scandium monotelluride (Fm$\bar{3}$m)
functional: r2SCAN+rVV10
unscreened free-electron (Drude) plasma energy: 5.18 eV
lowest volume plasmon energy E$_p$: 16.66 eV
−ε′/ε″ (633 nm): 0.20
solar-weighted absorptance of an optically thick sample: 50 %
VLT (10 nm film): 79 %
average interband ε₂ between 800 and 2500 nm: 5.3

BaCuPuS$_3$ (Cmcm)
functional: DFT-HSE06
calculated band gap E$_g$: 1.15 eV

NaNpO(PO4) (C2/c)
functional: DFT-r2SCAN
d$_{NN}$(P–O): 1.54 angstrom
d$_{NN}$(Np–O): 2.10 angstrom
d$_{NN}$(Na–O): 2.25 angstrom

Na$_3$PaS$_4$ (Cmmm)
functional: r2SCAN + SOC
SOC-induced valence-band spin splitting: 0.00 meV
coefficient α of the SOC-induced valence-band spin splitting: 0.00 eV Å
conduction-band spin splitting Δ$_c$: 0.00 meV
linear spin-splitting coefficient of the conduction band: 0.00 eV Å

YSbBr$_6$ (C2)
functional: r2SCAN+rVV10
m*$_{DOS}$,h: 3.8 m_0
effective density of states for holes at room temperature: 1.9e+20 cm⁻³
splitting of the top two valence bands: 0.78 eV

C6H6CdINO3 (P-1)
functional: r2SCAN+rVV10
d$_{NN}$(H–O): 0.97 angstrom
d$_{NN}$(H–C): 1.08 angstrom
d$_{NN}$(C–O): 1.25 angstrom
d$_{NN}$(N–C): 1.33 angstrom
nearest-neighbour C–C distance: 1.39 angstrom
d$_{NN}$(N–Cd): 2.29 angstrom

LaGaIrO$_6$ (P$\bar{3}$1c)
functional: DFT-HSE06
calculated band gap E$_g$: 1.82 eV

BaEr$_2$CoO$_5$ (Immm)
functional: r2SCAN+U
ratio of bulk to shear moduli (K/G): 2.00
longitudinal sound velocity: 5.46 km/s
sound velocity v$_T$ (shear mode): 2.99 km/s
average speed of sound: 3.33 km/s
T$_{Debye}$: 417 K
minimum lattice thermal conductivity: 1.1 W/m-K